Within r²SCAN, the Ag2SnSe3(010) surface (space group Fdd2, No. 43) (12.8 Å thin film) is found to have an ionization energy of 5.44 eV.

Within HISS, the LiScSi2O6(001) surface (space group C2/c, No. 15) (10.1 Å thin film) is found to have a theoretical bandgap energy of 5.67 eV.